DFT results

According to HSE06 hybrid DFT, Mg2PbSe4 in I-42m has an E_f of -0.82 eV per atom. At the DFT-LDA level, Ba2IrPtO6 in Fm-3m (remark: not the ground state; doubtful: it includes the strain energy of another functional's geometry) shows an E_f of -1.88 eV per atom. According to HSE06 hybrid DFT, Re2GaC in P6_3/mmc has an E_f of 0.33 eV per atom. At the r2SCAN meta-GGA level, Al4NPSb2 in Pm shows an E_f of -0.42 eV per atom. At the optB86b-vdW level, HfSSe in P3m1 (remark: doubtful: it includes the strain energy of another functional's geometry) shows an E_f of -1.35 eV per atom. At the MACE-MPA-0 (machine-learned potential) level, MgZnZr2Rh2 in Imma shows an E_f of -0.53 eV per atom. According to MACE-MPA-0 (machine-learned potential), Rb3Tl2InO6 in C2/m has an E_f of -1.29 eV per atom. At the r2SCAN meta-GGA level, Al5BiAs2Se3 in Pmm2 shows an E_f of -0.64 eV per atom. At the PET-OMat-S (machine-learned potential) level, Ta2Nb3W in R-3m shows an E_f of 0.10 eV per atom. According to SOGGA, Al2S3 in Cc has an E_f of -0.99 eV per atom. In the lab, Al2S3 (P61) shows a formation enthalpy of -724 kJ/mol, or -1.501 eV/atom (single crystal, 298 K). According to N12, ordered In0.5Ga0.5As0.25P0.75 in Pmm2 has an E_f of -0.27 eV per atom. At the r2SCAN+rVV10 level, ordered Zn0.5Hg0.5Se0.25S0.5Te0.25 in Pm (remark: doubtful: it includes the strain energy of another functional's geometry) shows an E_f of -0.45 eV per atom. At the r2SCAN meta-GGA level, YZn3P3 in P6_3/mmc shows an E_f of -0.75 eV per atom. According to N12, CaZnAsH in R-3m has an E_f of -0.52 eV per atom. At the PET-MAD-S 1.6 (machine-learned potential) level, Li2InScSe3S in P1 shows an E_f of -1.38 eV per atom. According to HSE06 hybrid DFT, Ca3Sc4O9 in R-3 has an E_f of -3.38 eV per atom.